{"compound": "gaseous GaMe(OH2)⁻", "system": "doublet, in loosely held pieces, anion of: aqua(methyl)gallium", "method": "ωB97X-D3(BJ)", "remark": "more diffuse functions might bind the anion more; the ion is at best metastable", "Ga Hirshfeld charge [e]": -0.45, "net Hirshfeld spin population at the Ga site": 0.86}
{"compound": "the reaction Si2H6* → 2 SiH3* on Si-terminated TiSi(210) (axes b < c < a)", "method": "harmonic transition-state theory on optB88-vdW//rev-vdW-DF2", "remark": "the same calculation in rev-vdW-DF2 missed its lab check on barriers; an adsorbate has partly split", "log10 of the forward rate coefficient in s⁻¹ at 200 °C": 7.8, "log10 of the forward rate coefficient in s⁻¹ at 300 °C": 8.8, "log10 of the forward rate coefficient in s⁻¹ at 400 °C": 9.4}
{"compound": "amorphous InGaZnO4 (cooled at 270 K/ps)", "system": "Ga atom (bonded to 4 O; 3.45 Å from the defect) at an O vacancy holding two H (charge +2; as one H on metal and a hydroxyl; the missing O was bonded to 2 Ga and 1 Zn; nearest metals Ga at 1.8 Å, Zn at 1.9 Å, Ga at 2.4 Å, In at 2.8 Å and Zn at 3.6 Å)", "method": "r2SCAN", "remark": "not checked against measurements; a learned potential made the glass; includes a lasting rearrangement of the glass; without the cell's charged background, about 0.2 eV higher per unit of positive charge; with the core hole its sign may differ", "initial-state Ga 1s core-level shift (CLS) from the mean Ga binding energy in the defect-free film [eV]": 0.22, "initial-state Ga 1s core-level shift (CLS) from the same atom's binding energy in the pristine structure [eV]": -0.29}
{"compound": "free-standing (0001) film of 4 cation layers cut from hexagonal (P-3m1) La2O3", "system": "indices based on a 3.9 × 3.9 × 6.1 Å unit cell, +2% in-plane biaxial strain, no adsorbates", "method": "one-shot HSE06 on r²SCAN+rVV10 orbitals and geometries", "remark": "not checked against measurements", "E_surf (mean of both faces, relative to the equally strained crystal) [J m⁻²]": 0.82, "energy relative to the bulk hexagonal (P-3m1) phase without strain [meV per cation]": 386.4, "energy of the equally strained crystal that it was cut from relative to the bulk hexagonal (P-3m1) phase without strain [meV per cation]": 30.6}
{"compound": "a Si dangling bond (backed by three Si) near the interface of Al2O3 on Si(001)", "system": "0.9 Å into the Si from interface 1, the upper (001) face of Si against Al2O3, total charge +1, reaction: Si-H + H on an anion → bare Si + H2", "method": "r2SCAN", "remark": "one path at one site in one model; the end is hardly a minimum; the same calculation in HSE06 missed its lab check", "relative energy of the final state (zero = isolated neutral dangling bond + H2 gas + hole at EV of Si) [eV]": 0.48}
{"compound": "substrate-free brookite-type TiO2 film ((100) orientation, 8 cation layers)", "system": "clean slab, indexed to a 9.2 × 5.4 × 5.1 Å bulk cell", "method": "one-shot HSE06 on r²SCAN+rVV10 orbitals and geometries", "remark": "not checked against measurements; the k-mesh can miss a band edge", "ionisation potential averaged over the two faces [eV]": 8.75}
{"compound": "Si", "system": "Mn_{i}-B_{Si}, charge 0, spin 2, about Cs symmetry, nucleus: Si with 4 Si at 2.35 to 2.47 Å and 1 Mn at 2.41 Å, 2.41 Å from the atom with the most spin", "method": "PBEsol on HSE06 geometries", "remark": "the isotropic part lacks core polarization", "Fermi-contact hyperfine coupling a for silicon-29 [MHz]": 8.40, "anisotropic ²⁹Si hyperfine constant b (A∥ = a + 2b) [MHz]": 1.64}
{"compound": "wurtzite GaN", "space_group": "P63mc", "system": "Rh on Ga's site, net spin 1 μB at charge +1 and 2 μB at charge 0", "method": "DD-r²SCAN + one-dimensional multiphonon theory with HSE06 coupling", "remark": "from an extrapolated curve; other routes probably dominate; such values missed their lab check badly, and real capture can be far faster", "direct NMP electron capture cross section, 300 K, charge state +1 [cm²]": 2e-21}